Formula  System  Method  Remark  Result
Si(110):H  reaction Ga(CH3)3(g) + H* → Ga(CH3)2* + CH4(g) (exchange with a surface group; the two bonds swap partners) at a surface Si atom, in-plane supercell area of 1.25 nm²  transition-state theory on HSE06-D3(BJ)//r2SCAN+rVV10 with a ωB97M-V cluster correction  not checked against measurements  log10 of the rate constant (s⁻¹) for reaction from the adsorbed state at 800 °C 4.5; log10 of the rate constant (s⁻¹) for reaction from the adsorbed state at 1000 °C 5.7
α-cristobalite SiO2(101) with 4.9 single silanols per nm²  reaction O-AlMe2* + N2H4 → O-AlMe(NHNH2)* + CH4 (co-reactant's ligand exchange; following O-H* + AlMe3 → O-AlMe2* + CH4; the grafted Al is bonded to one O and one OH of the surface), 1.63 nm² cell  transition-state theory on rev-vdW-DF2//r2SCAN+rVV10  r2SCAN+rVV10 missed its lab check on barriers  log10 of the rate constant in s⁻¹ from the adsorbed state at 100 °C 2.7; log10 of the rate constant in s⁻¹ from the adsorbed state at 200 °C 4.6; log10 of the rate constant in s⁻¹ from the adsorbed state at 300 °C 5.8; log10 of the rate constant in s⁻¹ from the adsorbed state at 400 °C 6.7
H-terminated Si(001)-(2×1) except at the reaction site  reaction SiH4(g) → SiH3* + H* (dissociative adsorption; SiH3 goes to the Ge atom and H to the Si atom) at the two atoms of one dimer (bare Si and bare Ge), A = 2.36 nm² per surface cell  transition-state theory on ωB97M-V//r2SCAN+rVV10 with a CCSD(T) cluster correction  r2SCAN+rVV10 missed its lab check on barriers  log10 of the rate constant in s⁻¹ from the adsorbed state at 800 °C 10.3